At the r2SCAN level, orthorhombic ZrSeTe (No. 24) (uniaxially strained by -0.5% along [010]) shows a strong-absorption edge at α = 10 × 10⁴ cm⁻¹ of 1.938 eV, a 589 nm reflectivity of 30.16 %, an index of refraction n for 589 nm light of 3.355, a k at 589 nm of 0.500, an index of refraction n for 193 nm light of 1.527 and a k at 193 nm of 1.151. At the PBEsol level, monoclinic Cu₃AgZn₂Si₂Te₈ (No. 5) ((010) biaxial strain, ε_∥ = +1%, ε_⊥ = 0) shows a strong-absorption edge at α = 10 × 10⁴ cm⁻¹ of 1.158 eV, a 589 nm reflectivity of 32.80 %, an index of refraction n for 589 nm light of 3.475, a k at 589 nm of 0.811, an index of refraction n for 193 nm light of 1.408 and a k at 193 nm of 2.213. At the PBEsol level, monoclinic ordered Ba₀.₅Ca₀.₅Al₂O₄ (No. 6) (-0.75% (100) biaxial strain) shows a strong-absorption edge at α = 10 × 10⁴ cm⁻¹ of 5.317 eV, a 589 nm reflectivity of 9.982 %, an index of refraction n for 589 nm light of 1.924, a k at 589 nm of 0.000, an index of refraction n for 193 nm light of 2.271 and a k at 193 nm of 0.330. According to r2SCAN, orthorhombic Ag₂CdSiSe₄ (No. 31) has a strong-absorption edge at α = 10 × 10⁴ cm⁻¹ of 2.706 eV, a 589 nm reflectivity of 23.79 %, an index of refraction n for 589 nm light of 2.888, a k at 589 nm of 0.203, an index of refraction n for 193 nm light of 2.094 and a k at 193 nm of 1.711. According to v2-sregTM, cubic boron nitride (+3.6% shear, axes [110] and [001]) has a strong-absorption edge at α = 10 × 10⁴ cm⁻¹ of 9.045 eV, a 589 nm reflectivity of 13.35 %, an index of refraction n for 589 nm light of 2.151, a k at 589 nm of 0.000, an index of refraction n for 193 nm light of 2.409 and a k at 193 nm of 0.000. Experiment gives unstrained BN (cubic (zincblende), F-43m) a refractive index of 2.117 (at 589 nm, 300 K). At the HSE06 level, Ga2YB2N5 (R3m) shows a strong-absorption edge at α = 10 × 10⁴ cm⁻¹ of 3.405 eV, a 589 nm reflectivity of 18.99 %, an index of refraction n for 589 nm light of 2.545, a k at 589 nm of 0.000, an index of refraction n for 193 nm light of 2.597 and a k at 193 nm of 0.978. At the r2SCAN+D3(BJ) level, orthorhombic carbon bisulfide (CS₂) (No. 64) (-1.6% (001) biaxial strain) shows a strong-absorption edge at α = 10 × 10⁴ cm⁻¹ of 3.400 eV, a 589 nm reflectivity of 17.01 %, an index of refraction n for 589 nm light of 2.404, a k at 589 nm of 0.000, an index of refraction n for 193 nm light of 1.230 and a k at 193 nm of 0.051. At the HSE06 level, orthorhombic Li₂HgSnS₂Te₂ (No. 42) shows a strong-absorption edge at α = 10 × 10⁴ cm⁻¹ of 2.660 eV, a 589 nm reflectivity of 24.06 %, an index of refraction n for 589 nm light of 2.908, a k at 589 nm of 0.213, an index of refraction n for 193 nm light of 2.192 and a k at 193 nm of 1.522. At the PBEsol level, monoclinic Cs₂PbZn₂S₄ (No. 12) (+1.6% (001) biaxial strain) shows a strong-absorption edge at α = 10 × 10⁴ cm⁻¹ of 2.873 eV, a 589 nm reflectivity of 23.64 %, an index of refraction n for 589 nm light of 2.892, a k at 589 nm of 0.035, an index of refraction n for 193 nm light of 2.000 and a k at 193 nm of 1.510. At the PBEsol level, tetragonal Ba₂AgLiTe₂F₂ (No. 115) (+6.75% shear, axes [001] and [100]) shows a strong-absorption edge at α = 10 × 10⁴ cm⁻¹ of 2.784 eV, a 589 nm reflectivity of 24.30 %, an index of refraction n for 589 nm light of 2.943, a k at 589 nm of 0.047, an index of refraction n for 193 nm light of 1.271 and a k at 193 nm of 1.360. At the DD-RSH-CAM level, BeO (P42/mnm) (+2% biaxial strain in the (100) plane) shows a strong-absorption edge at α = 10 × 10⁴ cm⁻¹ of 11.59 eV, a 589 nm reflectivity of 4.889 %, an index of refraction n for 589 nm light of 1.568, a k at 589 nm of 0.000, an index of refraction n for 193 nm light of 1.631 and a k at 193 nm of 0.000. In experiments on unstrained BeO (bromellite (wurtzite type), P63mc), the refractive index is 1.719 (at 589 nm). At the r2SCANh level, 2H delafossite YCuO₂ (-4.5% (0001) biaxial strain) shows a strong-absorption edge at α = 10 × 10⁴ cm⁻¹ of 3.914 eV, a 589 nm reflectivity of 13.64 %, an index of refraction n for 589 nm light of 2.171, a k at 589 nm of 0.000, an index of refraction n for 193 nm light of 1.599 and a k at 193 nm of 0.470. At the r2SCAN level, trigonal Cd₆STe₅ (No. 156) shows a strong-absorption edge at α = 10 × 10⁴ cm⁻¹ of 2.644 eV, a 589 nm reflectivity of 24.55 %, an index of refraction n for 589 nm light of 2.942, a k at 589 nm of 0.238, an index of refraction n for 193 nm light of 1.489 and a k at 193 nm of 2.062. According to HSE06, CdZn7S7Se (P3m1) has a strong-absorption edge at α = 10 × 10⁴ cm⁻¹ of 3.964 eV, a 589 nm reflectivity of 17.52 %, an index of refraction n for 589 nm light of 2.438, a k at 589 nm of 0.057, an index of refraction n for 193 nm light of 3.124 and a k at 193 nm of 1.284. At the RS-DDH level, hexagonal Mg₂Al₂O₅ (No. 194) shows a strong-absorption edge at α = 10 × 10⁴ cm⁻¹ of 7.405 eV, a 589 nm reflectivity of 5.478 %, an index of refraction n for 589 nm light of 1.611, a k at 589 nm of 0.000, an index of refraction n for 193 nm light of 1.784 and a k at 193 nm of 0.000. According to mTASK, monoclinic InGa₆P₄Sb₃ (No. 8) (uniaxially strained by +1.5% along [010]) has a strong-absorption edge at α = 10 × 10⁴ cm⁻¹ of 2.411 eV, a 589 nm reflectivity of 31.56 %, an index of refraction n for 589 nm light of 3.545, a k at 589 nm of 0.248, an index of refraction n for 193 nm light of 1.765 and a k at 193 nm of 2.689.